α-quartz germanium dioxide, complex formed by F on the O site and F on the O site, charge -1, spin 1/2, about C1 symmetry, nucleus: Ge with 2 O at 1.82 Å, 1 F at 1.83 Å and 1 Ge at 2.67 Å, with the most spin; PBEsol on HSE06 geometries (remark: this charge is never the stable one); e²qQ/h of ⁷³Ge 48.0 MHz; Voronoi spin population of the atom 0.258 electrons